Within r2SCAN, Sr4Sb6O19 (space group I23, no. 197) is found to have a 1D u_rms(Sr) at 298 K of 0.095 Å, a 1D u_rms(Sb) at 298 K of 0.060 Å and a 1D u_rms(O) at 298 K of 0.085 Å. Sr2BiIn3O8 (space group R3m, no. 160) was studied in r2SCAN, where its specific heat cv at 298 K equals 0.341 J/g·K. BaPd(SeO3)2 (space group C2/c) was studied in r2SCAN, where its first-neighbor distance r(Se–O) equals 1.67 Å, its first-neighbor distance r(Pd–O) equals 2.01 Å and its first-neighbor distance r(Ba–O) equals 2.72 Å. Ca2LaRuO6 (space group Pc, no. 7) was studied in r2SCAN and HSE06 (remark: signs depend on the cell's orientation), where its piezoelectric matrix element d11 (strain-charge form) equals -2.9 pC/N, its piezoelectric matrix element d12 (strain-charge form) equals 3.0 pC/N, its piezoelectric matrix element d13 (strain-charge form) equals 0.5 pC/N, its piezoelectric matrix element d15 (strain-charge form) equals -0.9 pC/N, its piezoelectric matrix element d24 (strain-charge form) equals -2.0 pC/N and its piezoelectric matrix element d26 (strain-charge form) equals 1.3 pC/N. CuGeS3 (space group P21/m, no. 11) was studied in r2SCAN+rVV10, where its 1D u_rms(Cu) at 0 K equals 0.051 Å, its 1D u_rms(Ge) at 0 K equals 0.043 Å and its 1D u_rms(S) at 0 K equals 0.056 Å. Within r2SCAN, Ba2MoO5 (space group Pna21, no. 33) (at 300 K) is found to have a 100 × F_cubic/F_harmonic at classical thermal displacements of 16, a 100 × τ_4ph⁻¹/τ_total⁻¹ for heat-carrying modes of 7 and a wave-like tunneling share of κL in percent of 27. Ca2TeF2 (space group I4/mmm, no. 139) was studied in r2SCAN (remark: without LO-TO splitting), where its highest phonon wavenumber at q = 0 (without LO–TO splitting) equals 322 cm⁻¹. Holes in TlNdSe2 (space group R-3m, no. 166) was studied in HSE06, where its S at carrier concentration 1e+18 cm⁻³ and T = 600 K equals 417 uV/K, its S at carrier concentration 1e+19 cm⁻³ and T = 600 K equals 226 uV/K and its S at carrier concentration 1e+20 cm⁻³ and T = 600 K equals 82 uV/K.